Simulation summary

HfSnSiGeO₈ in I4̄m2, #119
functional: DFT-LDA
average volume per atom: 10.9 A^3/atom